{"formula": "K₂HgSnSe₄", "sg": "I4̄2m", "xc": "r2SCAN+rVV10", "rms displacement along one axis at 0 K (K) [Å]": 0.066, "rms displacement along one axis at 0 K (Hg) [Å]": 0.046, "rms displacement along one axis at 0 K (Sn) [Å]": 0.040, "rms displacement along one axis at 0 K (Se) [Å]": 0.047}
{"formula": "Mg₂MnTaO₆", "sg": "P1", "xc": "r2SCAN+U", "rms displacement along one axis at 0 K (Mg) [Å]": 0.050, "rms displacement along one axis at 0 K (Mn) [Å]": 0.037, "rms displacement along one axis at 0 K (Ta) [Å]": 0.027, "rms displacement along one axis at 0 K (O) [Å]": 0.053}
{"formula": "B₂S₂O₉", "sg": "C2", "xc": "r2SCAN+rVV10", "rms displacement along one axis at 0 K (B) [Å]": 0.052, "rms displacement along one axis at 0 K (S) [Å]": 0.040, "rms displacement along one axis at 0 K (O) [Å]": 0.056}
{"formula": "AgScCr2O8", "sg": "I-4m2", "xc": "r2SCAN meta-GGA", "rms displacement along one axis at 0 K (Ag) [Å]": 0.042, "rms displacement along one axis at 0 K (Sc) [Å]": 0.047, "rms displacement along one axis at 0 K (Cr) [Å]": 0.040, "rms displacement along one axis at 0 K (O) [Å]": 0.066}
{"formula": "InGeAsS", "sg": "P3m1", "xc": "r2SCAN+rVV10", "rms displacement along one axis at 0 K (In) [Å]": 0.043, "rms displacement along one axis at 0 K (Ge) [Å]": 0.044, "rms displacement along one axis at 0 K (As) [Å]": 0.044, "rms displacement along one axis at 0 K (S) [Å]": 0.054}
{"formula": "AgV2O6", "sg": "P-1", "xc": "r2SCAN meta-GGA", "rms displacement along one axis at 0 K (Ag) [Å]": 0.037, "rms displacement along one axis at 0 K (V) [Å]": 0.038, "rms displacement along one axis at 0 K (O) [Å]": 0.058}
{"formula": "BaSnTeO₆", "sg": "P312", "xc": "r2SCAN meta-GGA", "rms displacement along one axis at 0 K (Ba) [Å]": 0.039, "rms displacement along one axis at 0 K (Sn) [Å]": 0.032, "rms displacement along one axis at 0 K (Te) [Å]": 0.030, "rms displacement along one axis at 0 K (O) [Å]": 0.057}
{"formula": "SrAg₂GeSe₂S₂", "sg": "C2", "xc": "r2SCAN meta-GGA", "rms displacement along one axis at 0 K (Ag) [Å]": 0.055, "rms displacement along one axis at 0 K (Sr) [Å]": 0.053, "rms displacement along one axis at 0 K (Ge) [Å]": 0.042, "rms displacement along one axis at 0 K (Se) [Å]": 0.046, "rms displacement along one axis at 0 K (S) [Å]": 0.057}
{"formula": "Sr₂YGaS₅", "sg": "Cmc2₁", "xc": "r2SCAN meta-GGA", "rms displacement along one axis at 0 K (Sr) [Å]": 0.045, "rms displacement along one axis at 0 K (Y) [Å]": 0.040, "rms displacement along one axis at 0 K (Ga) [Å]": 0.044, "rms displacement along one axis at 0 K (S) [Å]": 0.053}
{"formula": "Ga₂Te₂S", "sg": "Cc", "xc": "r2SCAN+rVV10", "rms displacement along one axis at 0 K (Ga) [Å]": 0.046, "rms displacement along one axis at 0 K (Te) [Å]": 0.040, "rms displacement along one axis at 0 K (S) [Å]": 0.061}
{"formula": "TeS2", "sg": "C2", "xc": "r2SCAN+rVV10", "rms displacement along one axis at 0 K (Te) [Å]": 0.045, "rms displacement along one axis at 0 K (S) [Å]": 0.061}
{"formula": "CdS (cadmium sulfide)", "sg": "R3m", "xc": "r2SCAN+rVV10", "rms displacement along one axis at 0 K (Cd) [Å]": 0.047, "rms displacement along one axis at 0 K (S) [Å]": 0.054}